We ran PET-OMat-S (machine-learned potential) on Fe4CrV5 (P4/mmm) and found that its incompressibility is 204 GPa.

When Nb2WVSe8 (Cmmm) is calculated with DFT (PBEsol), the electronic density of states near the Fermi level (within about 0.4 eV) is 0.668 states/eV per atom, the spin polarisation in the vicinity of the Fermi level is 7.15 % and the maximum site-projected spin moment is 0.823 μB.

When ZnMg2Se2Te (Cmc2_1) is calculated with PET-MAD-S 1.6 (machine-learned potential), the lowest optical phonon frequency at Γ (imaginary shown as negative) is 50.99 cm⁻¹.

We ran r2SCAN meta-GGA on ordered In0.25Al0.75P0.25Sb0.75 (Pmm2) and found that its longitudinal sound speed in the polycrystalline material is 4.836 km s⁻¹, its speed of sound (shear waves, polycrystal) is 2.721 km s⁻¹ and its Debye temperature derived from elastic moduli is 295.9 K.

When H3Se2 (P1) (under 4 GPa pressure) is calculated with DFT-LDA, the cell volume per atom is 12.3 Å³/atom.

When V8Ge (I4/mmm) is calculated with SevenNet-0 (machine-learned potential), the cell volume per atom is 13.7 Å³/atom.

We ran r2SCAN+rVV10 on Ti2MnSe3S3 (Cm) (remark: doubtful: it includes the strain energy of another functional's geometry) and found that its ΔHf is -1.21 eV atom⁻¹.

We ran vdW-DF-C09 on Cu3AgCo (R3m) and found that its electronic density of states near the Fermi level (within about 0.2 eV) is 0.597 states/eV per atom, its spin polarisation in the vicinity of the Fermi level is -49.25 % and its maximum site-projected spin moment is 1.555 μB.